Simulation summary

the reaction RuCp2* → Ru(cyclo[CCHCHCHCH])(Cp)* + H* on Ru(0001) precovered with 7.5 H per nm² (slab cell with a surface area of 1.59 nm²) was studied in RPBE//rev-vdW-DF2, where its transition-state destabilisation relative to the clean surface, both energies referenced to the gas (positive = less stable) equals 0.08 eV. The coherent (111) twin boundary in cubic gallium nitride GaN [F4̄3m, #216] (ortho-twin) was studied in HSE06 on r2SCAN geometries (remark: not checked against measurements), where its fault energy per unit area equals -35.9 mJ/m². the gas-phase dissociative ionization e⁻ + GeH3(SiMe3) → GeH3⁺ + SiMe3 + 2 e⁻ was studied in B2GP-PLYP-D3(BJ)//ωB97X-D3(BJ) (remark: not checked against measurements), where its thermodynamic threshold (T = 0 K) equals 11.16 eV. Within transition-state theory on r2SCAN+rVV10, the etch step NF3(g) → F (on 3 W) + NF2 (on 1 W) (NF3 breaking its N-F bond) on bare WC(0001), ending in W (0.88 nm² slab cell) (remark: not checked against measurements) is found to have a log10 of the surface reaction rate constant in s⁻¹ at 25 °C, from the adsorbed state of 11.2 and a log10 of the surface reaction rate constant in s⁻¹ at 250 °C, from the adsorbed state of 12.0. An O atom (bonded to 3 In and 1 Zn; 3.38 Å from the defect) at an O vacancy (charge 0; the missing O was bonded to 1 In, 2 Ga and 1 Zn; nearest metals Ga at 1.5 Å, Ga at 1.7 Å, Zn at 2.2 Å, In at 2.4 Å and Ga at 3.5 Å) in InGaZnO₄ (amorphous) was studied in r2SCAN meta-GGA (remark: not checked against measurements; a learned potential made the glass; with the core hole its sign may differ), where its initial-state chemical shift of the O 1s binding energy from its mean in the defect-free film equals 0.04 eV and its defect-induced initial-state shift in the O 1s binding energy of the same atom equals 0.11 eV. 4H-SiC (P63mc) with Bi on 2.78% of the C sites (1.3×10²¹ cm⁻³) (periodic array of neutral dopants, site beside 4 Si (hexagonal), at the undoped r2SCAN lattice, site symmetry 3m, no spin-orbit coupling) was studied in TASK on r2SCAN geometries (remark: not checked against measurements; another form is close in energy, and other methods may prefer it), where its CBM shift upon doping, with host-core alignment equals -0.238 eV, its remaining spectral weight at the bottom of the conduction band equals 86 %, its CBM weight on Bi equals 5.0 % and its spin splitting at the bottom of the conduction band (E_minority − E_majority) equals 0.112 eV. polar orthorhombic (Pca21) HfO2 with uncompensated vacancies on 1.56% of the O sites (stress-free, Hf32O63 cell, single domain, axis 1 the long one and 3 along the polarization as counted from fluorite) was studied in DFT-LDA (remark: not checked against measurements), where its piezoelectric tensor component e33 equals -1.60 C/m², its piezoelectric tensor component e31 equals -1.20 C/m², its piezoelectric tensor component e32 equals -1.35 C/m², its piezoelectric tensor component e15 equals -0.15 C/m² and its piezoelectric tensor component e24 equals 0.71 C/m². Within r2SCAN meta-GGA, Sn on Zn's site in zinc-blende ZnS [F-43m] (net spin 1 μB at charge +1 and 0 μB at charge 0) is found to have a configuration coordinate displacement ΔQ for the +1/0 transition of 2.26 amu^½ Å and a largest atomic displacement between the +1 and 0 charge states of 0.16 Å. Within HSE06 (relaxed in HSE06), interstitial H in a non-crystalline In-Ga-Zn mixed oxide (In:Ga:Zn = 1:4:1 by moles of metal) (sample #4 (174 atoms), Fermi level at the CBM, relative to ½H₂) (remark: a learned potential made the glass; not checked against measurements) is found to have a minimum formation energy among the sites for charge +1 of -0.92 eV, a formation energy E_f at the most favorable site for charge -1, with the -1 state restricted to the hydride of 0.68 eV and a defect formation energy at the lowest-energy site (q = -1, OH beside two trapped electrons) of -0.31 eV. zinc-blende-type Al₀.₇₅Sc₀.₂₅N alloyed with Lu at a cation fraction of 4.17% (cell and ions relaxed to zero stress, single Al₃₄Sc₁₂Lu₂N₄₈ SQS cell) was studied in HSE06 on r2SCAN+rVV10 geometries (remark: not checked against measurements), where its E − Ewz equals 116.5 meV per formula unit. An O dangling bond (backed by one Si) (charge -1; 3.6 Å into the amorphous SiO2 from the interface; nearest its centre are O at 0.0 Å, Si at 1.5 Å and O at 2.7 Å) in a stack of SiO₂/Si(110) stack (structure 2) was studied in PBEsol on HSE06 geometries (remark: atoms' shifts narrowly missed their lab check; one small model of the interface), where its defect-induced initial-state O 1s CLS of a single atom at 3.5 Å from the centre of the defect equals -0.63 eV, its defect-induced initial-state Si 2p CLS of a single atom at 3.9 Å from the centre of the defect equals -0.60 eV, its defect-induced ΔEB(O 1s) (initial state, one atom 4.0 Å from the defect center, lower of 2 distinct values there) equals -0.53 eV, its defect-induced initial-state O 1s binding-energy shift for one atom 4.0 Å from the defect center (higher-valued of 2 site types at that distance) equals -0.46 eV and its defect-induced initial-state Si 2p CLS of a single atom at 4.1 Å from the centre of the defect equals -0.73 eV. gaseous WCl5 was studied in ωB97M-V//PBE0-D3(BJ) (remark: spin-orbit coupling is treated only roughly), where its ground-state multiplicity equals 2. an isolated pair of neutral Ni and Pt atoms (lowest electronic state found, classical scattering by the repulsive part of the potential, Ni striking Pt at rest, by laboratory energy) was studied in scalar-relativistic r2SCAN (remark: not checked against measurements), where its nuclear stopping cross section at 130 eV equals 196 eV Å², its nuclear stopping cross section at 390 eV equals 385 eV Å², its nuclear stopping cross section at 1301 eV equals 743 eV Å² and its nuclear stopping cross section at 3903 eV equals 1260 eV Å². Within HSE06 at r2SCAN's lattice, a defect pair of the O vacancy and C replacing Al in α-Al₂O₃ (charge +3, C1 symmetry, local vibrational mode: the 2nd highest of 3) (remark: its lab check passed, but had no case like this) is found to have a wave number within the harmonic approximation of 1484 cm^-1. the transition state of the gas-phase silylation Pt(acac)2 + SiH4 → Pt(SiH3)(acac) + Hacac (singlet path, step 2 of 2; Hacac: acetylacetone (enol), acac: acetylacetonate) was studied in ωB97X-D3(BJ), where its H-O internuclear distance for the bond formed in going from reactants to products equals 1.90 Å and its H-O MBO (bond formed on reaction) equals 0.05. missing oxygen atom in amorphous In-Ga-Zn oxide with In, Ga and Zn in the atomic ratio 1:2:1 (structure 2, 171 atoms per cell) was studied in DD-PBE0 (remark: a learned potential made the glass; not checked against measurements; corrected for the glass's own relaxation), where its activation energy for long-range migration out of the deepest trap site, charge +2 equals 1.25 eV. Within DD-RSH-CAM, interstitial W in B-Ta2O5 [C2/c] (remark: a lower state may be missing; spin-orbit coupling matters here, and is left out; less sure for a partly filled d or f shell; a charge may not be stable; this method missed its lab check) is found to have a (+4/+5) charge transition level above the VBM of 3.58 eV, a (+4/+5) charge transition level below the CBM of 2.07 eV, a (+3/+4) charge transition level above the VBM of 3.76 eV, a (+3/+4) charge transition level below the CBM of 1.89 eV, a (+2/+3) charge transition level above the VBM of 4.11 eV and a (+2/+3) charge transition level below the CBM of 1.54 eV. perovskite-type BaTiO₃ in which tin replaces 2 of the titanium atoms in 8 formula units (single quasirandom configuration, fully relaxed at zero pressure) was studied in r2SCAN+rVV10 (remark: not checked against measurements), where its energy of formation from the perovskites, 0.75 BaTiO₃ + 0.25 BaSnO₃ equals -4.0 meV per formula unit. Within r2SCAN meta-GGA, an additional Mg atom dissolved in a-SiC:H (42% H) (total cell charge +2, mean over cells of the lowest-energy site) (remark: the glass is a bond-switching model) is found to have a total magnetization of 0 μ_B. One C atom in place of Si at a (4,4) stacking fault (quadruple Shockley type) on the (0001) plane of hexagonal SiC [P6₃mc, #186] (4H polytype, Zhdanov notation read towards the Si face, charge state 0) was studied in r2SCAN (VASP), where its V_rel (far from the fault) equals -9.6 Å3. wurtzite GaN containing 16.7 at.% yttrium relative to total cations ((0001) growth plane, 0% biaxial strain, one quasi-random Ga₄₀Y₈N₄₈ simulation cell, free of domain walls) was studied in r2SCAN meta-GGA (remark: not checked against measurements), where its second-order elastic constant C11 equals 286 GPa, its second-order elastic constant C12 equals 130 GPa, its second-order elastic constant C13 equals 111 GPa, its second-order elastic constant C33 equals 281 GPa and its second-order elastic constant C44 equals 77 GPa. Within rev-vdW-DF2, cyclo-C(CF₃)CHC(CF₃)OSiO adsorbed on Rh(211) is found to have a q_Bader(ads) of 0.14 e, a work function change upon adsorption at one adsorbate per 1.78 nm² of 0.23 eV and a maximum harmonic vibrational wavenumber of the adsorbate of 3099 cm^-1. Within HSE06//r2SCAN+rVV10, the initially bare bixbyite Y₂O₃(111) surface at an adsorbed HCl coverage of 4.6 nm⁻² (1.94 nm² slab cell) (remark: a rebuilt layer, which a real surface needn't reach) is found to have an Ev of the slab's upper half relative to E_vac of -7.63 eV and a conduction band minimum of the slab's upper half relative to vacuum of -1.99 eV. Within ωB97M-V//ωB97X-D3(BJ), gaseous Ir(Me-amd)(C2H4)2 (name: (N,N'-dimethylacetamidinato)bis(ethylene)iridium) is found to have an Ir 5d character of the excess-electron orbital in the relaxed anion of 63 %, a N 2p character of the excess-electron orbital in the relaxed anion of 13 %, an Ir 6s character of the excess-electron orbital in the relaxed anion of 8 %, a N 2s character of the excess-electron orbital in the relaxed anion of 5 %, a C 2p character of the excess-electron orbital in the relaxed anion of 5 % and a fraction of the excess-electron orbital not spanned by the occupied free-atom shells at the anion equilibrium geometry of 4 %. La-doped monoclinic ZrO₂ (P21/c) with La on 6.25% of cation sites and charge-compensating vacancies on 1.56% of O sites (in-plane lattice fixed to the polar phase's (001) plane at -2% biaxial strain, most stable orientation of this phase, one Zr₃₀La₂O₆₃ special quasirandom structure) was studied in DFT-LDA (remark: not checked against measurements), where its average low-frequency dielectric constant at constant strain equals 19.3, its out-of-plane static permittivity at fixed strain, long axis along the film normal and twofold axis in plane equals 16.7, its orientationally averaged ε∞ equals 5.33, its lowest principal clamped static permittivity ε^S equals 16.6, its median principal value of the static relative permittivity tensor, constant strain equals 20.1 and its highest principal static k value at fixed strain equals 21.3. One Ar atom in organosilicate glass (SiCOH) with CH2 as a quarter of its bridges (modelled as Si32C16O48H32) (at one cell's bottleneck, in a ring of 10 Si, 3 C and 7 O atoms, centred 1.68 Å from the nearest atom of the undisturbed glass, closest contact Ar to H 2.31 Å) was studied in PBE0-D3(BJ) on r2SCAN+rVV10 geometries (remark: not checked against measurements; the glass is a bond-switching model), where its activation energy of permeability (peak of the lowest-barrier path across the glass, gas-phase reference) equals 1.08 eV and its Ea for diffusion (highest transition state on the easiest route through the glass vs. the most stable site) equals 1.32 eV. an O vacancy holding one H in amorphous In-Ga oxide (In:Ga = 1:1) was studied in r2SCAN meta-GGA (remark: a learned potential made the glass; not checked against measurements; in r2SCAN it would probably ionise first at some sites), where its standard deviation across sites of the minimum activation energy for a single hop of H from a metal to a hydroxyl, in the +1 charge state equals 0.29 eV and its lowest single-hop barrier, standard deviation over sites (q = +1, H moves among the metals) equals 0.75 eV. the conversion of the SiI₃OC(CH₃)(CHC(CH₃)(O)) adsorbate to acetylacetonate and SiI₃ adspecies at the Si-terminated (011) face of PtSi (Miller indices for a unit cell with b < a < c) (acac: acetylacetonate) was studied in RPBE//rev-vdW-DF2 (remark: not checked against measurements; a lower, chelated state may have been missed; a pose with a barely broken bond is lower), where its reaction energy for separately adsorbed reactants and products equals -0.65 eV. Within ωB97M-V//ωB97X-D3(BJ), the unimolecular decomposition CHI₃⁻ → I + CHI₂⁻ in vacuum (remark: not checked against measurements) is found to have a ΔE of dissociation at 0 K of 1.44 eV. the polar Pca2₁ phase of HfO₂ with 12.5 cat.% Fe and compensating vacancies on 3.12% of O sites (cell and ions relaxed to zero stress, single Hf₂₈Fe₄O₆₂ SQS cell) was studied in GGA-PBEsol (remark: not checked against measurements), where its unit-cell dimension a equals 5.225 Å, its cell parameter b equals 5.004 Å and its lattice parameter c equals 5.043 Å. Within HSE06 hybrid DFT, a vacancy of O next to a vacancy of Si in alpha-quartz SiO2 [P3221] (net spin 1 μB at charge +1 and 0 μB at charge 0) (remark: one charge is never the lowest (negative U); such energies were too low in their lab check) is found to have a vertical photoluminescence energy for electron capture at charge +1 of 4.48 eV and an optical ionization energy (vertical) for hole detrapping from charge +1 of 3.34 eV. Within RPBE//r2SCAN+rVV10, the reaction Ga* + 3 HCOOH(g) → Ga vacancy holding 3 H + Ga(HCOO)3(g) at a top Ga atom (originally bonded to 3 O) on bare beta-Ga₂O₃(010) (1.37 nm² slab cell) (remark: r2SCAN+rVV10 missed its lab check on which materials etch; the surface is metastable, as it has a lower form) is found to have an overall reaction energy per removed atom of -2.97 eV.